Relaxed structures from a DFT study of interstitial H near the interface of Si3N4 on GaN(1-100)

They can include metastable forms and reference structures, such as a clean host or a free molecule. Learned potentials proposed many of the starting structures, and made any amorphous part.

A periodic cell (Ga80H19N150Si50, charge -1), relaxed in HSE06:
299
Lattice="12.7344 0 0 0 10.3688 0 -0.7444 -0.0573 24.4299" pbc="T T T"
H 7.723 9.914 0
Ga 7.804 2.607 0.449
Ga 10.963 2.448 0.522
Ga 4.711 2.452 0.458
N 4.576 4.486 0.534
Ga 1.485 2.536 0.652
N 1.315 4.517 0.699
N 7.699 4.622 0.696
N 1.459 9.691 0.671
N 10.866 9.693 0.693
N 10.836 4.465 0.751
Ga 1.372 7.718 0.8
Ga 4.561 7.746 0.901
Ga 10.878 7.722 0.908
N 4.761 9.694 0.851
Ga 7.736 7.721 0.962
N 7.791 9.659 0.985
N 9.357 1.957 1.54
Ga 12.569 10.355 1.525
N 3.129 1.944 1.599
N 12.547 1.932 1.563
N 6.28 2 1.588
Ga 2.949 5.135 1.56
Ga 3.06 10.36 1.642
Ga 9.379 0.018 1.729
Ga 6.109 5.14 1.677
Ga 9.294 5.149 1.731
Ga 12.489 5.158 1.655
Ga 6.238 0.06 1.791
N 2.943 7.083 1.772
N 6.119 7.076 1.828
N 12.494 7.131 1.787
N 9.314 7.088 1.87
Ga 3.042 2.573 3.436
Ga 9.358 2.566 3.436
Ga 12.537 2.562 3.422
N 2.987 4.523 3.447
N 12.544 9.731 3.43
Ga 6.2 2.583 3.453
N 6.144 4.523 3.51
N 9.32 4.507 3.545
N 12.507 4.516 3.501
N 3.003 9.711 3.484
Ga 2.958 7.743 3.561
Ga 6.143 7.76 3.609
Ga 9.336 7.764 3.636
Ga 12.518 7.77 3.574
N 6.186 9.724 3.591
N 9.376 9.728 3.554
Ga 1.397 -0.01 4.374
Ga 4.571 -0.01 4.442
Ga 10.985 -0.01 4.419
N 1.415 1.945 4.366
N 4.611 1.943 4.414
N 7.781 1.944 4.414
N 10.954 1.941 4.392
Ga 1.388 5.152 4.393
Ga 4.549 5.166 4.425
Ga 10.931 5.155 4.445
Ga 7.782 -0.005 4.467
Ga 7.732 5.165 4.455
N 1.372 7.11 4.481
N 4.545 7.119 4.5
N 7.733 7.117 4.521
N 10.936 7.113 4.511
Ga 1.403 2.569 6.226
N 1.392 9.713 6.23
Ga 4.589 2.581 6.257
Ga 7.767 2.577 6.265
Ga 10.951 2.565 6.25
N 1.396 4.522 6.253
N 4.568 4.532 6.274
N 7.739 4.525 6.291
N 10.928 4.516 6.29
Ga 10.931 7.748 6.325
Ga 1.38 7.751 6.295
Ga 4.558 7.762 6.316
Ga 7.739 7.758 6.334
N 4.563 9.719 6.276
N 7.77 9.714 6.286
N 10.968 9.708 6.263
Ga 2.967 -0.013 7.175
Ga 6.166 -0.005 7.165
N -0.181 1.928 7.186
N 2.989 1.944 7.185
N 9.363 1.933 7.195
N 6.174 1.951 7.211
Ga -0.199 5.143 7.189
Ga 2.979 5.163 7.2
Ga 6.153 5.168 7.22
Ga 9.33 5.151 7.218
N -0.208 7.1 7.218
N 2.966 7.118 7.224
N 6.146 7.123 7.247
N 9.329 7.105 7.238
Ga -0.177 10.341 7.184
Ga 9.371 10.345 7.171
Ga -0.177 2.541 9.044
Ga 2.996 2.589 9.03
Ga 9.36 2.559 9.047
N -0.197 4.493 9.031
Ga -0.228 7.73 9.04
Ga 2.966 7.761 9.045
N -0.168 9.688 9.025
N 2.974 9.719 9.012
N 6.166 9.732 8.979
N 9.358 9.687 8.984
Ga 6.177 2.599 9.064
N 2.997 4.539 9.052
N 6.158 4.543 9.063
N 9.307 4.508 9.062
Ga 9.302 7.731 9.071
Ga 6.147 7.775 9.076
Ga 4.58 0.037 9.872
Ga 7.77 -0.013 9.874
Ga 10.925 5.099 9.947
N 1.365 7.099 9.95
N 10.905 7.053 9.94
Ga 10.949 10.293 9.909
N 1.432 1.914 9.991
N 10.962 1.881 9.969
N 4.568 1.998 10.009
N 7.776 1.951 9.997
Ga 1.391 5.137 9.961
Ga 4.589 5.18 10.016
Ga 7.723 5.16 10.043
N 4.548 7.134 9.988
N 7.71 7.112 10.039
Ga 1.411 10.327 9.991
N 7.769 9.687 11.641
N 4.626 9.783 11.645
N 10.958 9.588 11.69
Ga 1.471 2.526 11.836
Ga 10.986 2.46 11.826
N 10.911 4.402 11.752
N 1.417 4.471 11.784
Ga 10.844 7.644 11.765
Ga 1.308 7.736 11.758
Ga 4.497 7.826 11.791
Ga 7.809 2.598 11.86
Ga 4.577 2.674 11.874
N 4.62 4.621 11.885
N 7.667 4.551 11.908
Ga 7.663 7.764 11.9
N 1.445 9.694 11.855
Ga 6.236 0.045 12.551
N 6.185 1.967 12.649
N -0.291 6.961 12.635
Ga 9.371 10.146 12.623
N -0.085 1.853 12.749
Ga -0.225 4.96 12.71
N 2.866 7.102 12.711
Ga -0.217 10.247 12.748
N 9.394 1.737 12.788
Ga 9.342 4.958 12.79
Ga 2.954 5.167 12.768
N 9.28 6.941 12.769
Ga 3.148 10.335 12.767
N 6.012 7.373 12.942
N 3.045 1.931 12.979
Ga 6.128 5.304 13.052
H 6.177 2.147 13.653
N 3.853 9.166 14.138
H 11.983 9.88 14.141
Si 2.682 7.982 14.239
N 8.972 9.194 14.204
N -0.301 4.042 14.348
Si -0.287 7.413 14.304
N 9.304 3.881 14.369
N 3.175 4.349 14.418
Si 9.283 7.537 14.449
Si 5.462 8.553 14.368
N 6.383 9.966 14.376
Si 9.592 2.192 14.51
Si -0.093 2.382 14.458
N 1.066 8.443 14.616
Si 2.917 2.665 14.654
N 6.017 5.005 14.999
N 10.889 7.502 14.963
N 11.178 1.777 15.115
Si 7.892 10.037 15.189
N 1.409 2.135 15.39
N 0.3 6.282 15.425
Si 4.476 4.427 15.539
N 8.419 6.318 15.494
H 11.183 0.869 15.561
N 8.6 1.224 15.624
N 2.886 7.162 15.705
N 4.273 2.658 15.809
N 5.572 7.581 15.771
Si 9.181 4.679 15.857
Si -0.356 4.819 15.853
H 10.947 7.277 15.949
Si 6.755 6.309 16.049
Si 1.28 7.445 16.104
H 7.324 3.524 16.499
N 10.778 4.857 16.506
N 7.709 9.035 16.543
Si 4.194 7.12 16.727
H 6.734 8.792 16.68
N 2.223 0.093 16.907
N 8.267 3.551 16.882
N 4.259 5.374 16.997
Si 1.616 1.739 17.142
H 1.58 4.841 17.118
N 0.641 4.475 17.227
Si 8.664 1.875 17.298
Si 4.419 2.24 17.476
N 0.791 8.013 17.575
H 9.91 9.768 17.598
N 6.594 6.26 17.909
Si 1.034 9.712 17.872
N 12.039 9.934 17.94
N 4.78 0.603 18.037
Si 8.533 9.461 17.956
N 2.842 2.504 18.134
Si 10.862 5.34 18.12
N 3.83 8.092 18.117
Si 3.424 9.84 18.122
N 5.63 3.295 18.218
N 7.739 0.664 18.287
N 0.233 1.975 18.265
N 10.106 2.102 18.284
Si 5.355 5.093 18.273
N 10.899 7.033 18.303
Si 12.079 8.206 18.478
Si 11.5 1.025 18.724
Si 0.368 3.674 18.724
H 2.326 6.187 18.896
Si 6.214 0.282 19.024
N 9.336 5.127 18.97
N 8.455 8.07 18.969
N 11.576 4.218 19.221
Si 6.852 7.512 19.285
N 2.083 9.85 19.251
Si 9.972 3.514 19.412
Si 9.534 6.832 19.395
N 6.041 9.013 19.386
Si 3.392 7.002 19.48
N 4.748 5.844 19.74
Si 5.823 2.771 19.886
Si 2.758 2.857 19.863
N 1.569 4.13 19.898
H 7.514 4.384 19.905
N -0.144 8.366 20.078
H 5.352 8.944 20.129
N 11.012 0.4 20.358
N 6.056 1.181 20.505
N 4.329 3.233 20.462
Si 1.484 8.929 20.538
N 6.971 3.838 20.575
N 9.455 2.824 20.928
N 2.782 7.826 20.872
N 2.139 1.799 21.029
H 12.057 3.381 20.987
N 9.982 6.884 21.006
N 6.878 7.243 21.01
Si 4.733 4.754 21.125
H 10.673 6.162 21.226
Si 11.864 9.474 21.18
H 6.695 6.305 21.322
N -0.625 2.467 21.414
H 2.814 1.177 21.451
Si 10.617 1.681 21.53
Si 1.705 4.926 21.463
N 0.676 9.753 21.837
Si 8.03 3.242 21.869
N 3.304 5.061 21.907
Si 0.93 2.305 22.13
N 1.083 6.323 22.243
Si 5.921 1.033 22.302
H 11.445 3.813 22.425
Si 9.77 7.812 22.388
Si 6.94 8.287 22.447
N 10.977 9.027 22.548
N 1.113 3.89 22.648
Si 2.406 7.513 22.611
N 8.52 9.031 22.645
N 5.561 4.884 22.674
N 5.774 9.625 22.681
N 11.361 4.749 22.801
N 7.15 2.117 22.907
N 8.42 4.608 22.852
N 2.74 9.319 23.048
N 10.155 1.312 23.183
N 4.487 1.304 23.321
Si 0.221 5.202 23.383
Si 4.029 5.309 23.417
Si 9.849 10.013 23.387
Si 1.237 10.107 23.401
Si 6.977 5.347 23.513
Si 4.215 9.975 23.528
N 0.985 1.401 23.554
Si 9.921 5.137 23.57
N 6.874 7.046 23.647
N 9.866 6.8 23.727
N 3.651 6.924 23.654
H 1.227 7.758 23.738
H -0.277 6.461 24.128

A periodic cell (Ga80H19N150Si50, charge -1), relaxed in HSE06:
299
Lattice="12.7344 0 0 0 10.3688 0 -0.7444 -0.0573 24.4299" pbc="T T T"
H 7.711 9.845 0.061
Ga 7.811 2.56 0.44
Ga 4.69 2.404 0.451
Ga 10.952 2.433 0.487
N 4.557 4.454 0.524
N 1.434 9.604 0.624
Ga 1.461 2.513 0.662
N 10.831 4.46 0.745
N 1.294 4.565 0.701
N 7.689 4.584 0.696
N 10.88 9.652 0.728
Ga 1.275 7.681 0.916
Ga 4.551 7.735 0.929
Ga 10.848 7.726 0.919
N 4.722 9.675 0.854
Ga 7.708 7.666 0.968
N 7.728 9.579 1.044
Ga 12.526 10.32 1.504
N 3.097 1.919 1.602
N 12.548 1.912 1.562
N 6.259 1.967 1.577
N 9.353 1.96 1.56
Ga 2.951 5.124 1.573
Ga 3.025 10.327 1.637
Ga 9.354 0.002 1.67
Ga 6.103 5.1 1.68
Ga 9.283 5.115 1.733
Ga 12.438 5.133 1.691
Ga 6.205 0.028 1.805
N 6.087 7.03 1.846
N 2.912 7.074 1.758
N 9.289 7.047 1.873
N 12.424 7.082 1.855
Ga 3.021 2.548 3.443
Ga 9.344 2.543 3.437
Ga 12.519 2.526 3.428
Ga 6.186 2.552 3.449
N 2.969 4.503 3.443
N 12.531 9.71 3.433
N 6.127 4.491 3.512
N 12.489 4.48 3.517
N 2.974 9.689 3.479
N 9.351 9.709 3.546
N 9.305 4.485 3.553
Ga 2.935 7.724 3.569
Ga 6.125 7.737 3.617
Ga 9.311 7.75 3.629
Ga 12.476 7.753 3.615
N 6.153 9.699 3.605
N 1.401 1.924 4.374
N 4.591 1.921 4.413
N 7.762 1.921 4.415
N 10.939 1.916 4.399
Ga 1.367 5.13 4.399
Ga 4.535 5.142 4.426
Ga 1.371 10.338 4.38
Ga 4.545 10.338 4.447
Ga 10.954 10.334 4.408
Ga 7.718 5.144 4.455
Ga 10.907 5.135 4.455
N 1.352 7.088 4.487
N 4.519 7.095 4.501
N 7.711 7.095 4.526
N 10.899 7.09 4.532
Ga 7.767 10.339 4.459
Ga 1.384 2.551 6.232
N 1.374 9.694 6.235
Ga 10.934 2.544 6.252
Ga 4.571 2.562 6.258
Ga 7.748 2.557 6.262
N 1.378 4.504 6.257
N 4.55 4.513 6.274
N 7.72 4.506 6.292
N 10.91 4.496 6.297
Ga 1.361 7.734 6.301
Ga 4.537 7.743 6.318
Ga 7.72 7.741 6.334
Ga 10.903 7.733 6.337
N 4.539 9.7 6.279
N 7.749 9.696 6.286
N 10.948 9.691 6.264
N -0.199 1.911 7.19
N 2.972 1.928 7.188
N 6.155 1.933 7.211
N 9.344 1.916 7.196
Ga -0.218 5.127 7.191
Ga 2.962 5.146 7.201
Ga 9.31 5.133 7.22
Ga 6.136 5.152 7.218
N 2.947 7.101 7.227
N 6.124 7.106 7.246
N 9.304 7.087 7.247
N 12.506 7.084 7.221
Ga -0.199 10.324 7.184
Ga 2.946 10.34 7.179
Ga 6.147 10.346 7.162
Ga 9.351 10.329 7.168
Ga -0.195 2.527 9.046
Ga 9.343 2.545 9.046
Ga 2.978 2.576 9.031
N -0.213 4.48 9.033
Ga -0.246 7.718 9.041
Ga 2.948 7.748 9.046
N -0.186 9.675 9.026
N 2.956 9.705 9.015
N 6.148 9.718 8.978
N 9.341 9.674 8.984
Ga 6.16 2.585 9.062
N 2.98 4.526 9.052
N 6.141 4.529 9.061
N 9.29 4.494 9.065
Ga 9.282 7.718 9.074
Ga 6.129 7.762 9.073
Ga 4.563 0.026 9.87
Ga 10.907 5.088 9.947
N 10.887 7.042 9.941
N 1.347 7.087 9.949
Ga 7.753 10.344 9.871
Ga 10.931 10.282 9.908
N 1.415 1.903 9.993
N 7.758 1.939 9.997
N 10.945 1.87 9.97
N 4.551 1.986 10.008
Ga 1.374 5.126 9.96
Ga 7.706 5.148 10.041
Ga 4.572 5.169 10.012
N 4.53 7.122 9.985
N 7.69 7.1 10.039
Ga 1.392 10.316 9.991
N 7.755 9.68 11.639
N 4.611 9.774 11.643
N 10.942 9.581 11.691
Ga 1.455 2.518 11.836
Ga 10.97 2.452 11.827
N 10.897 4.395 11.752
N 1.401 4.463 11.784
Ga 10.828 7.638 11.763
Ga 1.291 7.729 11.754
Ga 4.481 7.818 11.785
Ga 7.794 2.589 11.858
Ga 4.562 2.665 11.871
N 7.654 4.542 11.905
N 4.605 4.612 11.88
Ga 7.648 7.757 11.895
N 1.428 9.687 11.855
Ga 6.222 0.039 12.546
N 6.17 1.961 12.647
N -0.306 6.956 12.634
Ga 9.355 10.14 12.623
Ga -0.24 4.957 12.708
N 2.849 7.095 12.706
N 9.378 1.731 12.789
N -0.1 1.849 12.752
Ga 9.327 4.953 12.788
Ga 2.939 5.161 12.761
N 9.265 6.936 12.765
Ga -0.234 10.242 12.75
Ga 3.132 10.328 12.764
N 5.997 7.366 12.934
N 3.03 1.922 12.978
Ga 6.115 5.295 13.042
H 6.162 2.139 13.651
N 3.839 9.158 14.134
H 11.959 9.877 14.141
Si 2.664 7.977 14.232
N 8.954 9.19 14.204
N -0.311 4.044 14.35
Si -0.302 7.416 14.3
N 9.295 3.877 14.368
N 3.166 4.34 14.409
Si 9.27 7.535 14.444
Si 5.45 8.548 14.355
N 6.368 9.963 14.372
Si 9.578 2.188 14.511
Si -0.107 2.383 14.459
N 1.051 8.448 14.611
Si 2.905 2.659 14.65
N 6.01 4.993 14.987
N 10.875 7.505 14.958
N 11.165 1.776 15.117
Si 7.875 10.036 15.189
N 1.396 2.142 15.393
N 0.284 6.289 15.424
Si 4.468 4.419 15.524
N 8.41 6.314 15.485
H 11.172 0.869 15.565
N 8.584 1.223 15.626
N 2.865 7.154 15.696
N 4.26 2.652 15.808
N 5.565 7.571 15.751
Si 9.172 4.679 15.853
Si -0.365 4.825 15.851
H 10.932 7.288 15.946
Si 6.747 6.3 16.035
Si 1.263 7.454 16.103
H 7.319 3.516 16.461
N 10.769 4.86 16.504
N 7.691 9.037 16.547
Si 4.186 7.116 16.697
H 6.717 8.789 16.681
N 2.209 0.111 16.909
N 8.248 3.553 16.874
N 4.251 5.37 16.976
Si 1.606 1.758 17.145
H 1.582 4.855 17.101
N 0.643 4.493 17.224
Si 8.65 1.879 17.299
Si 4.408 2.237 17.476
N 0.769 8.03 17.573
H 9.896 9.771 17.602
N 6.589 6.25 17.887
Si 1.016 9.727 17.867
N 12.025 9.958 17.939
N 4.764 0.598 18.029
Si 8.518 9.461 17.96
N 2.836 2.523 18.14
Si 10.847 5.355 18.114
N 3.825 8.1 18.08
Si 3.407 9.844 18.112
N 5.61 3.286 18.23
Si 5.35 5.083 18.247
N 7.725 0.665 18.294
N 0.232 2.003 18.269
N 10.096 2.121 18.273
N 10.888 7.046 18.296
Si 12.057 8.228 18.481
Si 11.495 1.055 18.723
Si 0.367 3.703 18.722
H 2.304 6.2 18.834
Si 6.196 0.273 19.022
N 9.327 5.137 18.966
N 8.445 8.065 18.965
N 11.572 4.237 19.217
N 2.066 9.845 19.247
Si 6.843 7.498 19.267
Si 9.966 3.527 19.41
Si 9.535 6.841 19.407
Si 3.388 6.996 19.406
N 6.032 9 19.387
N 4.721 5.836 19.69
Si 5.799 2.769 19.904
Si 2.756 2.887 19.864
N 1.566 4.172 19.914
H 7.517 4.343 19.863
N -0.188 8.389 20.09
H 5.337 8.927 20.124
N 11.057 0.488 20.36
N 6.009 1.17 20.5
N 4.315 3.266 20.494
Si 1.443 8.93 20.531
N 6.972 3.837 20.563
N 2.783 7.821 20.805
N 9.473 2.851 20.93
H -0.612 3.433 20.946
N 2.149 1.81 21.023
N 10.001 6.892 21.012
N 6.814 7.176 20.974
Si 4.761 4.799 21.105
H 10.714 6.192 21.217
Si 11.817 9.524 21.208
H 6.909 6.213 21.251
H 2.867 1.251 21.468
N -0.582 2.567 21.464
Si 1.739 4.979 21.469
Si 10.673 1.747 21.56
N 0.659 9.761 21.829
Si 8.035 3.238 21.866
N 3.339 5.215 21.873
Si 0.968 2.323 22.145
Si 5.889 0.998 22.296
N 1.146 6.382 22.361
Si 9.772 7.864 22.379
Si 6.903 8.223 22.415
H 11.562 3.899 22.476
Si 2.602 7.445 22.5
N 8.451 8.958 22.529
N 10.872 9.157 22.548
N 1.22 3.917 22.673
N 5.566 4.837 22.671
N 5.718 9.57 22.659
N 7.089 2.137 22.875
N 8.444 4.603 22.854
N 11.452 4.837 22.868
N 2.675 9.175 23.099
N 10.274 1.381 23.183
N 4.426 1.242 23.301
Si 0.326 5.187 23.436
Si 4.066 5.284 23.427
Si 1.202 10.074 23.389
Si 9.59 10.13 23.432
Si 6.983 5.312 23.519
Si 4.177 9.907 23.526
N 1.028 1.388 23.557
Si 9.947 5.169 23.575
N 6.853 7.002 23.645
N 9.896 6.83 23.719
N 3.722 6.912 23.679
H 8.359 0.393 24.04
H 0.009 6.803 24.089
